formula; space group; system; theory; remark; result
MgMnS2; P-4m2; -; DFT (PBE); -; cell volume per atom 22.0 Å3/atom
Li2MgPb; Fm-3m; on the lattice of Li2CdPb; MACE-MPA-0 (machine-learned potential); -; "arithmetic mean of the Voigt and Reuss shear moduli 12.17 GPa; aggregate Young's modulus Y (VRH) 30.95 GPa; elastic constant C11 25.36 GPa; elastic constant C12 21.17 GPa; elastic constant C44 31.26 GPa; Poisson's ratio ν_H in the Hill approximation 0.271"
RbLaS2; R-3m; +2% biaxial strain in the (0001) plane; PET-OMat-S (machine-learned potential); -; softest optical mode frequency at q = 0 (negative if unstable) 61.00 cm⁻¹
CoAuSi2; Pmn21; -; MACE-MPA-0 (machine-learned potential); -; "arithmetic mean of the Voigt and Reuss shear moduli 44.71 GPa; aggregate Young's modulus Y (VRH) 122.5 GPa; Poisson's ratio ν_H in the Hill approximation 0.370; polycrystalline longitudinal sound velocity 4.852 km/s; polycrystalline shear wave velocity 2.203 km/s; elastic-constant Debye temperature T_D 306.4 K"
Nb6BiSb; Pm-3; -; DFT-LDA; doubtful; electronic DOS in a window of about ±0.2 eV centered on the Fermi energy 0.444 states/eV per atom
Li3Co4O4F3; I4/mmm; biaxially strained by -2% in the (001) plane; DFT (PBE); -; out-of-plane strain ε_⊥ for the (001) orientation 3.572 %
Li3AlAs2Mo2O14; P-1; uniaxial [001] strain of +1.2%; DFT (PBE); -; calculated lowest direct bandgap 2.825 eV
MnFe3Pt2Ni2; Pmmm; -; DFT (PBE); -; net magnetization 1.72 μB per atom
BaSrHfTiO6; F-43m; -; GW (G₀W₀@PBE); -; calculated lowest direct bandgap 4.051 eV
ordered In0.5Al0.5P0.5Sb0.5; R3m; using the InAlAsSb cell parameters; DFT (PBE); -; "⟨d_NN⟩ 2.748 Å; average of the 6 shortest interatomic distances from the P site 2.729 Å"
Cd5HgS6; P3m1; -; DFT-LDA; -; cell volume per atom 24.5 Å3/atom
MoP; P-6m2; -; RPBE; -; "electronic DOS in a window of about ±0.2 eV centered on the Fermi energy 0.415 states/eV per atom; average electron speed at the Fermi level 5.884 10⁵ m/s"
rock-salt ZrN; Fm-3m; biaxially strained by +2.4% in the (001) plane; DFT (r2SCAN); without LO-TO splitting; maximum zone-center phonon frequency (no LO-TO splitting) 504 cm⁻¹
TiSnS4; P-3m1; -; optB86b-vdW; without LO-TO splitting; maximum zone-center phonon frequency (no LO-TO splitting) 366 cm⁻¹
ordered AlAs0.5Sb0.5; P3m1; -; DFT (PBE); -; "a-axis lattice constant 4.219 Å; unit-cell parameter c 6.954 Å; ρ_calc 3.882 g/cm^3; ⟨d_NN⟩ 2.545 Å"
HfCoNi2Si4; Pm; -; LAK; -; electronic DOS in a window of about ±0.2 eV centered on the Fermi energy 0.423 states/eV per atom
Cs3Ni2F9; P63/mmc; -; PBE+U; -; formation energy -2.48 eV/atom
Ni3ISn2N; R3m; uniaxial [1-100] strain of -0.5%; DFT (PBEsol); -; cell volume per atom 17.0 Å3/atom
Cs2PbSnI6; P4/mmm; -; r²SCAN+rVV10; -; formation energy -1.32 eV/atom
ordered In0.25Ga0.375Al0.375N; Pm; Pm chemical order, 67% hetero-pairs; DFT (r2SCAN); -; calculated electronic band gap 1.49 eV
2H-GaP; -; +3% biaxial strain in (0001), no Poisson relaxation; DFT (PBEsol); -; "strain energy E_s 22.47 meV/atom; ⟨σ_∥⟩ (tension positive) 5.403 GPa"
BaSrZrHfO6; Pmmm; -; rVV10+U; -; conduction-band effective mass 0.51 m_e
ordered Zr0.5Ti0.5Si; Pmm2; at 5 GPa; DFT (PBE); -; volume strain ε_V -4.116 %
ordered Al0.5Ga0.5P0.25As0.75; Cm; -; DFT (PBEsol); -; average of the 4 shortest interatomic distances from the Al site 2.434 Å